DFT results

Task: estimate the ωB97M-V/SMD//B3LYP-D4 result for the Si(GeH3)(OH)2-GeH3 cluster model of SiGe at the third transition state of silicon–germanium bond scission by HF2⁻ in water (2 further explicit waters, etchant at 1 mol/L, associative path; at this point: 3 H transfers).
Answer: intrinsic atomic orbital charge on the central Si 1.59 e and intrinsic atomic orbital charge on the leaving Ge -0.11 e

Task: estimate the ωB97M-V/SMD//B3LYP-D4 result for the third intermediate in the aqueous cleavage of the Si-Si bond of Si(SiH3)F2-SiH3 (a cluster model of silicon) by HF2⁻ (6 further explicit waters, etchant at 1 mol/L, associative path; at this point: with the bond broken and a new group on the center).
Answer: intrinsic atomic orbital charge on the central Si 1.67 e and intrinsic atomic orbital charge on the leaving Si -0.28 e

Task: estimate the ωB97M-V/SMD//B3LYP-D4 result for the third transition state in the aqueous cleavage of the Si-Si bond of SiH2F-SiH3 (a cluster model of silicon) by HF2⁻ with NH4⁺ (3 further explicit waters, etchant at 1 mol/L, its parts already together, associative path; at this point: Si-O forms and 3 H transfers).
Answer: intrinsic atomic orbital charge on the central Si 1.48 e, intrinsic atomic orbital charge on the leaving Si -0.15 e and Si-O Wiberg bond order (forming bond) 0.15